| formula | symmetry | system | functional | result |
|---|---|---|---|---|
| NbSn2PtS8 | P2/m | - | PBEsol+DMFT | long-time d-shell moment in the paramagnet (maximum over sites) 0.389 μ_B; largest instantaneous d-shell moment m_inst 1.685 μ_B; ratio of the quasiparticle effective mass to the band mass 1.259 |
| MoNbSe₂Te₂ | P3m1 | - | PBEsol+DMFT | long-time d-shell moment in the paramagnet (maximum over sites) 0.214 μ_B; largest instantaneous d-shell moment m_inst 1.854 μ_B; ratio of the quasiparticle effective mass to the band mass 1.147 |
| ScPd₃B | Pm-3m | - | PBEsol+DMFT | long-time d-shell moment in the paramagnet (maximum over sites) 0.016 μ_B; largest instantaneous d-shell moment m_inst 0.775 μ_B; ratio of the quasiparticle effective mass to the band mass 1.017 |
| Fe₃Co₂PdNi₆ | Pmm2 | - | PBEsol+DMFT | long-time d-shell moment in the paramagnet (maximum over sites) 2.581 μ_B; largest instantaneous d-shell moment m_inst 2.781 μ_B |
| VSnSe₄ | C2/m | - | PBEsol+DMFT | long-time d-shell moment in the paramagnet (maximum over sites) 0.808 μ_B; largest instantaneous d-shell moment m_inst 1.975 μ_B; ratio of the quasiparticle effective mass to the band mass 1.534 |
| Ni₅GaP | P4/mmm | using the Pd₅GaP cell parameters | PBEsol+DMFT | long-time d-shell moment in the paramagnet (maximum over sites) 0.197 μ_B; largest instantaneous d-shell moment m_inst 1.031 μ_B; ratio of the quasiparticle effective mass to the band mass 1.763 |
| Co₃RuPtNi₃ | Fmmm | - | PBEsol+DMFT | long-time d-shell moment in the paramagnet (maximum over sites) 1.034 μ_B; largest instantaneous d-shell moment m_inst 1.716 μ_B; ratio of the quasiparticle effective mass to the band mass 2.367 |
| Pt₂Ti₂MoWS₁₂ | C2 | - | PBEsol+DMFT | long-time d-shell moment in the paramagnet (maximum over sites) 1.424 μ_B; largest instantaneous d-shell moment m_inst 2.147 μ_B |
| K₃RhClF₅ | Cm | - | PBEsol+DMFT | long-time d-shell moment in the paramagnet (maximum over sites) 0.000 μ_B; largest instantaneous d-shell moment m_inst 0.864 μ_B |
| K₂PdHg₂Cl₈ | C2/m | - | PBEsol+DMFT | long-time d-shell moment in the paramagnet (maximum over sites) 0.018 μ_B; largest instantaneous d-shell moment m_inst 0.807 μ_B |
| Cr6CoAl | P4/mmm | - | PBEsol+DMFT | long-time d-shell moment in the paramagnet (maximum over sites) 0.702 μ_B; largest instantaneous d-shell moment m_inst 2.128 μ_B; ratio of the quasiparticle effective mass to the band mass 1.806 |
| HfZr₂Ni₄Ge₄ | Immm | +1% uniaxial deformation along [100] | PBEsol+DMFT | long-time d-shell moment in the paramagnet (maximum over sites) 0.059 μ_B; largest instantaneous d-shell moment m_inst 1.001 μ_B; ratio of the quasiparticle effective mass to the band mass 1.200 |
| Rh2Ni | C2/m | - | PBEsol+DMFT | long-time d-shell moment in the paramagnet (maximum over sites) 0.274 μ_B; largest instantaneous d-shell moment m_inst 1.302 μ_B; ratio of the quasiparticle effective mass to the band mass 1.549 |
| SrTiNiAs₂ | F222 | - | PBEsol+DMFT | long-time d-shell moment in the paramagnet (maximum over sites) 0.211 μ_B; largest instantaneous d-shell moment m_inst 1.628 μ_B; ratio of the quasiparticle effective mass to the band mass 1.333 |
| Fe4PtCo3 | C2/m | - | PBEsol+DMFT | long-time d-shell moment in the paramagnet (maximum over sites) 1.956 μ_B; largest instantaneous d-shell moment m_inst 2.462 μ_B; ratio of the quasiparticle effective mass to the band mass 3.525 |
| Ag₂CuAlSe₄ | I-4 | - | PBEsol+DMFT | long-time d-shell moment in the paramagnet (maximum over sites) 0.024 μ_B; largest instantaneous d-shell moment m_inst 0.401 μ_B; ratio of the quasiparticle effective mass to the band mass 1.004 |